{"formula": "Pb15TiO17", "sg": "Pmm2", "xc": "r2SCAN+rVV10 and r2SCAN", "piezoelectric stress coefficient e_33 maximized over crystal orientation [C/m²]": 0.29, "piezoelectric coefficient d_33 maximized over crystal orientation [pC/N]": 7.6, "highest piezoelectric d constant for shear deformation [pC/N]": 9.7, "magnitude of the hydrostatic piezoelectric strain constant [pC/N]": 6.8, "maximum longitudinal piezoelectric voltage coefficient [mV m/N]": 88.0, "max. thickness-mode k² [%]": 1.6}